DFT results

CdHgAs4 in F222, 1 + 1 superlattice
functional: PET-OMAD-S (machine-learned potential)
cell volume per atom: 25.1 A^3/atom

PdPtAs4 in P-1, 1 + 1 superlattice
functional: PBEsol
cell volume per atom: 19.5 A^3/atom

In2SeS, two-dimensional (2D) nanosheet, two layers, turned 180°, Se over S
functional: HSE06@PBE
remark: doubtful
conduction band minimum below the vacuum level: 4.65 eV

MnFeCo2Pt2Ni2 in P4mm, 1 + 1 superlattice
functional: PBE
theoretical density: 12.13 g/cm3
nearest-neighbor distance averaged over all atoms: 2.524 Å
cell parameter a: 3.770 Å
unit-cell parameter c: 7.092 Å
mean separation ⟨d⟩ between iron and its 12 closest neighbors: 2.604 Å
mean separation ⟨d⟩ between manganese and its 12 closest neighbors: 2.628 Å

vacancy-ordered double perovskite Cs2SnCl6 in Fm-3m
functional: PBE
formation energy from the elements: -1.69 eV per atom

Sc2CdHgIn2C4 in P-4m2, 1 + 1 superlattice
functional: PBE
cell volume per atom: 17.5 A^3/atom

In2GaAs2Sb in P3m1
functional: PET-OMat-S (machine-learned potential)
cell volume per atom: 29.9 A^3/atom

Ga2TeSe, sheet, two layers, turned 180°, Te over a hollow
functional: LDA+SOC
remark: doubtful
conduction band minimum below the vacuum level: 4.81 eV